Relaxed structures from a DFT study of a regular As-As bond near the interface of Al2O3 on As-terminated GaAs(001)

They can include metastable forms and reference structures, such as a clean host or a free molecule. Learned potentials proposed many of the starting structures, and made any amorphous part.

A periodic cell (Al112As112Ga96H8O156, charge -1, net moment 1 μB), relaxed in HSE06:
484
Lattice="11.3358 11.3358 0 -11.3358 11.3358 0 -0.0883 -0.3394 31.3893" pbc="T T T"
As -1.702 3.46 0.034
As -1.672 14.794 0.025
As 1.085 6.529 0.244
As -3.846 7.25 0.312
As -7.72 14.877 0.258
As 3.662 14.869 0.264
As 1.134 17.842 0.253
As -3.77 18.652 0.301
As -10.45 11.738 0.37
As 1.133 11.895 0.407
H 0.027 5.469 0.507
As -1.097 10.073 0.49
H 0.061 16.789 0.497
As -0.989 21.359 0.547
As -6.469 10.145 0.706
As 4.92 10.158 0.748
As -4.784 11.928 0.907
As 6.612 11.935 0.908
Ga -2.771 5.269 1.397
Ga -2.736 16.605 1.373
Ga -0.155 2.536 1.62
Ga -0.094 13.82 1.569
Ga 2.7 5.309 1.67
Ga -0.045 8.156 1.702
Ga -5.958 14.015 1.728
Ga 5.417 14.026 1.749
Ga 2.727 16.607 1.694
Ga 0.057 19.395 1.793
Ga -5.451 8.167 1.868
Ga 5.93 8.178 1.874
Ga -8.562 11.011 1.861
Ga 2.861 11.088 1.883
Ga -2.775 10.908 2.031
Ga 8.605 10.946 2.074
As 4.244 6.757 3.034
As -4.256 15.307 2.98
As 7.095 15.307 3.019
As 1.333 3.875 3.144
As -1.482 6.7 3.085
As 1.338 15.183 3.144
As -1.476 18.008 3.108
As 4.235 18.076 3.059
As 1.456 9.513 3.164
As -1.398 12.491 3.24
As 1.457 20.818 3.238
As -7.209 12.504 3.268
As 4.206 12.524 3.317
As 9.96 12.504 3.295
As -4.209 9.536 3.439
As 7.177 9.54 3.451
Ga -0.063 5.323 4.543
Ga -2.901 13.896 4.545
Ga -5.677 16.669 4.479
Ga 5.661 16.669 4.505
Ga 2.851 8.11 4.576
Ga -5.729 11.037 4.65
Ga 0.019 10.977 4.573
Ga 8.427 13.908 4.589
Ga -0.044 16.623 4.554
Ga 2.875 19.408 4.627
Ga 0.022 22.306 4.627
Ga -2.777 8.05 4.691
Ga 5.651 11.043 4.679
Ga -8.618 13.885 4.673
Ga 2.735 13.883 4.681
Ga -2.757 19.376 4.713
As -1.465 3.94 6.029
As -4.291 6.694 6.044
As 1.407 6.702 5.984
As -7.118 9.569 6.043
As -1.382 9.559 6.027
As 4.223 9.566 6.023
As -4.276 12.459 6.012
As -7.099 15.292 5.987
As -1.476 15.259 6.019
As 4.239 15.292 6.008
As -4.295 18.02 6.036
As 1.401 18.019 6.008
As -9.952 12.398 6.081
As 1.38 12.389 6.059
As 7.083 12.456 6.056
As -1.379 20.885 6.061
Ga 2.818 5.331 7.446
Ga 0.023 8.138 7.428
Ga -5.681 8.162 7.447
Ga 5.651 8.159 7.437
Ga -2.843 10.995 7.409
Ga 8.503 10.991 7.446
Ga -0.058 13.816 7.436
Ga -5.702 13.863 7.424
Ga 5.635 13.865 7.443
Ga -0.06 2.491 7.45
Ga -2.872 5.313 7.481
Ga -8.521 10.982 7.485
Ga 2.816 10.982 7.465
Ga -2.871 16.64 7.473
Ga 2.822 16.659 7.468
Ga 0.03 19.461 7.452
As 1.39 3.899 8.859
As -1.426 6.75 8.852
As 4.228 6.759 8.872
As 1.404 9.548 8.875
As -4.257 9.584 8.855
As 7.072 9.574 8.861
As -7.09 12.43 8.861
As -1.454 12.402 8.876
As 4.241 12.424 8.861
As 9.892 12.407 8.895
As -4.29 15.235 8.889
As 1.383 15.224 8.861
As 7.05 15.239 8.898
As -1.433 18.076 8.858
As 4.23 18.097 8.882
As 1.404 20.883 8.892
Ga -0.035 5.316 10.277
Ga -2.843 8.156 10.279
Ga 2.814 8.156 10.314
Ga -5.659 11.024 10.28
Ga -0.034 10.954 10.277
Ga 5.672 11.021 10.281
Ga -8.521 13.827 10.289
Ga -2.872 13.817 10.303
Ga 2.811 13.821 10.29
Ga 8.464 13.82 10.313
Ga -0.037 16.644 10.28
Ga -5.686 16.685 10.29
Ga 5.652 16.687 10.297
Ga -2.847 19.486 10.284
Ga 2.818 19.492 10.326
Ga -0.03 22.291 10.293
As -1.49 3.949 11.714
As -4.241 6.74 11.727
As 1.389 6.708 11.713
As -7.09 9.615 11.691
As -1.465 9.564 11.73
As 4.241 9.611 11.688
As -9.937 12.374 11.679
As 1.392 12.369 11.675
As -7.102 15.276 11.7
As -1.495 15.279 11.713
As 4.233 15.273 11.698
As 1.387 18.041 11.714
As -4.246 18.07 11.727
As -1.468 20.897 11.733
As -4.247 12.402 11.754
As 7.087 12.399 11.755
Ga -0.082 2.45 13.017
Ga -0.084 13.782 13.015
Ga -0.075 8.086 13.109
Ga -5.642 8.222 13.075
Ga 5.69 8.22 13.074
Ga -8.496 11.012 13.142
Ga 2.835 11.009 13.139
Ga -5.645 13.902 13.108
Ga 5.688 13.9 13.108
Ga -0.076 19.42 13.111
Ga -2.885 5.329 13.246
Ga 2.807 5.311 13.16
Ga -2.841 10.978 13.219
Ga 8.493 10.977 13.221
Ga 2.806 16.645 13.159
Ga -2.888 16.661 13.246
As 1.363 3.772 14.44
As 1.362 15.106 14.437
As 4.298 6.811 14.494
As 1.378 9.5 14.46
As -7.078 12.529 14.496
As 4.254 12.526 14.493
As 4.299 18.147 14.49
As 1.38 20.837 14.458
As -4.298 9.545 14.627
As 7.034 9.543 14.627
As -1.383 12.425 14.555
As 9.952 12.426 14.554
As -1.431 6.732 14.673
As -4.295 15.221 14.695
As 7.04 15.222 14.691
As -1.433 18.065 14.672
Ga -0.111 5.038 15.909
Ga 2.831 8.176 15.901
Ga 0.109 10.969 15.92
Ga -5.676 11.136 15.92
Ga 5.656 11.134 15.918
Ga -0.111 16.372 15.907
Ga 2.833 19.511 15.898
Ga 0.109 22.304 15.918
Ga -8.541 13.835 16.001
Ga 2.793 13.833 15.998
Ga -5.843 16.652 16.027
Ga 5.492 16.651 16.024
Ga -2.796 8.229 16.135
Ga -2.798 13.764 16.105
Ga 8.536 13.765 16.103
Ga -2.799 19.562 16.134
As 1.933 6.068 16.995
As 1.932 17.403 16.991
As -7.652 10.204 17.153
As -1.788 10.178 17.157
As 3.682 10.204 17.157
As 9.546 10.177 17.152
As 3.686 4.366 17.437
As -9.468 11.933 17.405
As 1.868 11.934 17.406
As 3.685 15.702 17.434
As -1.203 3.592 17.517
As -4.279 6.679 17.515
As -1.201 14.928 17.518
As -4.278 18.014 17.52
As -4.299 12.356 17.57
As 7.034 12.356 17.567
H -5.394 13.439 17.758
H 5.94 13.438 17.755
H 1.477 6.343 18.41
H 1.476 17.678 18.405
Al -2.632 5.206 18.597
Al -2.629 16.541 18.6
Al -1.307 9.842 19.424
Al -1.31 21.176 19.418
Al -7.109 10.255 19.502
Al 4.224 10.256 19.505
O -1.601 6.111 19.705
Al -4.95 7.385 19.729
Al 6.385 7.388 19.733
O -1.598 17.445 19.709
O -0.447 8.332 19.961
O -6.287 8.718 20.006
O 5.049 8.721 20.012
O -0.449 19.668 19.957
O -2.938 10.129 20.127
O 8.397 10.127 20.124
O -6.041 11.617 20.097
O 5.295 11.617 20.098
O -3.151 4.335 20.159
O -8.775 10.295 20.18
O 2.561 10.299 20.19
O -3.147 15.669 20.161
O 2.219 18.81 20.248
O 2.222 7.481 20.253
Al -4.07 11.464 20.282
Al 7.266 11.463 20.277
O -8.614 13.32 20.272
O 2.718 13.314 20.285
Al 1.175 9.069 20.411
O 0.055 10.649 20.427
Al -9.86 11.899 20.418
Al 1.471 11.898 20.436
O -5.86 14.579 20.431
O 5.473 14.574 20.43
Al 1.176 20.402 20.402
O 0.055 21.985 20.421
O -6.221 6.25 20.458
O 5.116 6.255 20.466
O 0.257 1.957 20.613
O 0.356 4.628 20.635
O -3.082 12.935 20.573
O 8.255 12.935 20.565
Al -6.899 13.126 20.581
Al 4.435 13.121 20.587
O 0.252 13.29 20.623
O 0.354 15.959 20.643
Al -7.407 7.545 20.707
Al 3.931 7.55 20.718
O 2.84 4.673 20.824
Al 1.548 5.9 20.814
O -3.6 7.744 20.795
O 7.735 7.744 20.801
Al -4.089 14.402 20.823
Al 7.245 14.4 20.817
O 2.838 16.004 20.829
Al 1.547 17.23 20.816
Al -1.451 4.759 20.932
Al -1.752 7.42 20.926
Al -1.452 16.093 20.938
Al -1.752 18.756 20.928
Al 1.529 3.26 20.954
Al 1.525 14.59 20.969
Al 4.589 4.692 21.144
Al 4.589 16.024 21.142
Al -1.354 1.659 21.29
Al -1.356 12.993 21.303
Al -3.47 9.24 21.857
Al 7.866 9.241 21.86
O -1.645 3.267 22.067
O -1.739 8.901 22.148
O -4.135 10.92 22.117
O 7.205 10.922 22.114
O -1.649 14.602 22.077
O -1.737 20.239 22.147
O -1.598 6.056 22.182
O 1.049 9.046 22.183
O -1.6 17.392 22.185
O 1.05 20.378 22.174
O -9.561 11.954 22.287
O 1.765 11.955 22.303
O -6.941 13.04 22.349
O -7.576 7.722 22.439
Al -0.415 10.119 22.402
O 4.395 13.031 22.356
Al -0.41 21.458 22.385
O 1.328 6.363 22.527
O 3.76 7.724 22.451
O -1.196 11.735 22.511
O 10.142 11.739 22.499
O 1.327 17.696 22.529
O -4.329 14.247 22.597
O 7.01 14.239 22.592
O 1.474 3.441 22.899
O -7.195 10.245 22.943
O 1.466 14.769 22.912
O -6.489 15.862 22.859
O 4.852 15.86 22.855
Al 2.067 7.912 23.031
O 4.134 10.245 22.957
Al -7.929 11.728 23.025
Al 3.398 11.728 23.037
Al 2.07 19.245 23.02
O -4.661 8.524 23.161
O 6.675 8.533 23.172
Al -6.4 8.814 23.266
Al 4.934 8.817 23.28
Al -2.768 3.062 23.417
Al 5.45 13.94 23.445
Al -5.891 13.951 23.445
Al -2.773 14.397 23.427
Al 1.343 1.794 23.574
Al 1.332 13.124 23.601
Al 1.308 5.055 23.72
Al -3.824 11.562 23.747
Al 7.52 11.562 23.744
Al 1.306 16.387 23.724
Al -1.798 5.935 23.909
Al -1.8 17.268 23.912
O -0.147 10.317 24.205
O -2.703 12.882 24.236
O 8.642 12.884 24.229
O -0.132 21.665 24.186
O -2.848 4.511 24.36
O -5.327 12.277 24.353
O 6.021 12.269 24.361
O -2.851 15.847 24.371
O -2.58 7.396 24.459
Al 10.05 11.744 24.536
O -8.595 12.469 24.496
O 2.739 12.464 24.509
O -2.581 18.731 24.457
O -0.033 1.795 24.614
Al 4.601 5.06 24.595
O 2.76 5.601 24.596
O -2.689 10.414 24.565
O 8.661 10.417 24.557
Al -1.298 11.738 24.561
O -0.044 13.118 24.642
Al 4.604 16.387 24.589
O 2.764 16.932 24.593
O -0.238 5.367 24.659
O 2.05 8.48 24.683
O -0.241 16.699 24.661
O 2.06 19.823 24.669
Al -4.598 7.668 24.81
Al 6.739 7.676 24.822
O -6.409 8.247 24.933
O 4.926 8.252 24.948
O 4.958 14.654 24.944
O -5.051 5.936 25.012
O -6.375 14.662 24.951
O -5.051 17.28 25.018
Al -2.223 8.891 25.349
Al -2.213 20.226 25.335
Al 0.769 9.514 25.418
Al 0.781 20.858 25.395
Al -3.837 4.895 25.827
Al -7.852 9.008 25.803
Al 3.474 9.015 25.815
Al -3.84 16.24 25.838
O -7.088 10.602 25.941
O 4.247 10.603 25.956
Al -5.734 11.714 25.986
Al 5.615 11.699 25.994
Al -8.479 11.885 26.184
Al 2.854 11.884 26.203
O -3.777 8.515 26.253
O 7.582 8.522 26.261
O -0.618 8.753 26.31
O -0.601 20.087 26.286
Al -0.018 1.981 26.396
Al 2.736 6.037 26.389
O -9.418 10.347 26.385
O 1.916 10.342 26.392
Al -0.033 13.3 26.435
Al 2.744 17.361 26.385
O 4.156 5.047 26.479
Al -0.51 5.122 26.503
O -1.049 11.83 26.525
O 10.311 11.843 26.501
O 4.163 16.372 26.476
Al -0.513 16.452 26.504
O -2.349 5.614 26.597
O -2.347 16.958 26.604
Al -6.6 14.73 26.726
Al 4.744 14.72 26.72
O 1.708 1.87 26.814
O -6.883 12.861 26.826
O 4.476 12.857 26.824
O 1.707 13.22 26.802
O -4.356 11.415 26.909
O 6.987 11.381 26.923
O 6.569 15.159 26.942
O -0.718 3.463 26.961
O 1.143 5.613 26.963
O 3.166 7.69 26.971
O -0.731 14.798 26.975
O -4.781 15.185 26.958
O 1.146 16.941 26.953
O 3.174 19.016 26.954
Al -3.649 8.381 27.977
Al 7.73 8.402 27.986
Al -0.246 8.695 28.143
Al -0.203 20.016 28.105
Al -1.031 11.627 28.305
Al 10.347 11.639 28.271
Al -2.508 5.645 28.375
O -7.565 14.502 28.409
O 3.763 14.481 28.408
Al -2.499 16.993 28.384
O -3.921 6.716 28.481
Al 1.754 13.695 28.547
O -3.909 18.078 28.485
Al 1.719 2.357 28.56
O -0.788 5.512 28.632
O -1.971 8.61 28.609
Al 6.952 11.449 28.638
Al -4.404 11.498 28.621
O -0.775 16.851 28.631
O -1.91 19.93 28.613
O -0.125 1.767 28.71
O 1.028 7.625 28.681
O 0.193 10.344 28.697
Al -6.89 12.749 28.736
Al 4.463 12.722 28.723
O -0.131 13.093 28.694
Al -4.529 14.929 28.732
Al 6.824 14.891 28.714
O 1.058 18.953 28.676
O 0.217 21.67 28.659
Al 2.947 7.72 28.763
Al 2.982 19.043 28.752
O -2.847 4.011 28.867
Al 1.044 5.745 28.91
O -2.866 15.376 28.885
Al 1.062 17.07 28.888
O -6.192 11.121 28.984
O 5.154 11.086 28.998
O 2.691 12.208 28.978
O -5.103 13.287 28.972
O 6.249 13.252 28.97
O 2.922 17.225 29.046
Al -0.789 3.533 29.057
O 1.064 3.894 29.131
O 2.909 5.908 29.062
O -2.583 11.319 29.103
O 8.821 11.339 29.102
O -8.668 12.235 29.055
Al -0.774 14.862 29.055
O 1.076 15.222 29.124
O -4.316 9.5 29.188
O 7.135 9.534 29.212
O -6.492 7.765 29.272
O 4.837 7.8 29.299
O -8.352 9.431 29.347
O 2.934 9.432 29.394
O -5.677 16.215 29.395
O 5.668 16.169 29.355
Al -9.55 10.737 29.545
Al 3.903 4.502 29.622
Al 1.762 10.777 29.579
Al 3.915 15.818 29.618
Al -5.241 6.537 29.733
Al 6.109 6.587 29.74
Al -6.501 9.533 29.694
Al 4.739 9.551 29.753
Al -2.636 9.69 29.989
Al 8.815 9.721 29.953
H -4.492 11.767 30.841
H 6.915 11.763 30.845
